Computed values

Cu2GeSe3 (space group Cc), (010) surface, 11.9 Å thick / r²SCAN / average nearest-neighbor distance ⟨dNN⟩: 2.370 Å / separation of the film's two opposite outermost atomic planes: 10.32 Å / min. internuclear distance: 2.328 Å
Fe2CoNi (space group P4/mmm) / GGA-PBE / near-Fermi-level density of states (DOS, window half-width ≈ 0.4 eV): 0.984 states/eV per atom / spin polarization near EF: -43.36 % / largest single-site spin moment (m_max): 2.569 μ_B